Calculations on Pd4Ga3Ge in R3 with SG4 yield a DOS near EF (about ±0.4 eV) of 0.222 states/eV per atom.
Calculations on an O-on-Se substitution (OSe) in 1T-Se2Ti (1 of 18 replaced) with r²SCAN+D3(BJ) (remark: doubtful: the average over energy may be far from the value at the Fermi level itself, and can even change the other way) yield a DOS near EF (about ±0.4 eV) of 0.250 states/eV per atom.
With DFT-r2SCAN, we obtain for a neutral Sr-site vacancy (VSr) in tetragonal Ba2BiNSr in P4/mmm (periodic cell with 30 atoms) an average outward displacement of the defect's nearest neighbors of 0.245 Å and a max. displacement of host atoms of 0.424 Å.
Calculations on neutral Se on the S site (SeS) (site 4 of 5) in monoclinic Cd2S5SeZn4 in Cm (36-atom supercell, elemental reference states) with DFT-HSE06 yield a formation energy of 0.12 eV.
With DFT-HSE06, we obtain for orthorhombic Co2Cu2Pt(110) in Immm (8.4 Å thick film) (remark: doubtful: the cells may be in different spin or electronic states, so their differences needn't come from the stated change) a WF of 4.79 eV.
Calculations on orthorhombic Mn6PdRh5(010) in Cmmm (19.1 Å thick film) with DFT-HSE06 yield a net spin moment of 2.41 μB/atom.
Calculations on trigonal GaGeO3 in P-31m with MACE-MPA-0 (machine-learned potential) yield a single-crystal elastic constant C44 of 45.89 GPa, a ν_VRH of 0.299, a longitudinal wave velocity of the polycrystalline aggregate of 6.524 km/s, a transverse acoustic velocity vT in polycrystalline form of 3.490 km/s and a θD^el of 493.8 K.
With DFT-PBEsol, we obtain for a (110) film of Zr4N (about 11 Å thick) a WF of 3.20 eV.
With DFT-HSE06, we obtain for orthorhombic PtY2(001) in Pnma (4.4 Å thick film) a WF of 2.52 eV.
With SOGGA11, we obtain for a Ni-on-Zn substitution (NiZn) in cubic ordered Zr0.5Ti0.5Zn2 in F-43m (1 of 16 replaced) a DOS near EF (about ±0.4 eV) of 0.805 states/eV per atom, a spin polarization near EF of -3.14 % and a maximum atom-resolved spin moment of 1.018 μ_B.
Calculations on rhombohedral AgI5Na4 in R-3m with DFT (LDA) yield a computed Eg (direct) of 2.465 eV.
Calculations on half-Heusler CoGeNb with HISS yield an average electron effective mass of 1.07 m0.
With DFT-PBEsol, we obtain for monoclinic Fe3Pt2Si2 in C2/m a volume of 12.4 Å³/atom.
Calculations on rhombohedral BrClCs2F12 in R-3 with DFT-PBEsol (remark: doubtful) yield a hole effective mass (harmonic mean over directions) of 8.596 m0.
With DFT-r2SCAN, we obtain for tetragonal CuFeO in P4/nmm (remark: not the ground state) a DOS near EF (about ±0.2 eV) of 0.613 states/eV per atom, a spin polarization near EF of -56.40 % and a maximum atom-resolved spin moment of 3.563 μ_B.
With WC, we obtain for a (110) thin film of BiRu2Sc (thickness ≈ 9 Å, Os substituted for the outermost Ru) (remark: doubtful) a WF of 3.76 eV.
With DFT-HSE06, we obtain for CoCu2Al4 in Cm a DOS near EF (about ±0.2 eV) of 0.247 states/eV per atom.
Calculations on UIrSn in P-62m with DFT-r2SCAN yield a net spin moment of 0.73 μB/atom.
Calculations on rhombohedral AsCTi2(11-20) in R-3m (4.8 Å thick film) with r²SCAN+SOC (remark: doubtful: it includes the strain energy of another functional's geometry) yield a specific surface energy of 2.04 J m-2.
Calculations on tetragonal AgTi2Zr3 in P4/mmm with DFT-HSE06 (remark: doubtful: it includes the strain energy of another functional's geometry) yield a ΔHf of 0.02 eV per atom.
With DFT-PBEsol, we obtain for a neutral Li-site vacancy (VLi) in cubic Cu3LiMnS4 in P-43m (periodic cell with 36 atoms) a DOS near EF (about ±0.4 eV) of 0.420 states/eV per atom, a spin polarization near EF of 95.36 %, a total magnetic moment per cell of 11 μ_B and a maximum atom-resolved spin moment of 2.589 μ_B.
With DFT-PBEsol, we obtain for monoclinic ordered HgSe0.5S0.5 in Cm a VRH shear modulus G of 14.47 GPa, a polycrystalline Young's modulus (Hill) of 39.89 GPa, a highest Γ-point phonon frequency of the simulation cell of 258.1 cm^-1, an enthalpy of mixing ΔH_mix from the P63mc end members HgSe and HgS of 5.408 meV per atom, a ν_VRH of 0.378 and a longitudinal wave velocity of the polycrystalline aggregate of 3.067 km/s.
With HSEsol, we obtain for In2GaAlSb4 in P-4m2 a computed largest Eg near the Fermi energy of 0.826 eV and a computed HOMO-LUMO gap of 0.826 eV.
Calculations on a Cu-on-Co substitution (CuCo) in cubic CoMn7 in Fm-3m (1 of 4 replaced) with DFT-PBEsol yield an energy of substitution of 0.92 eV.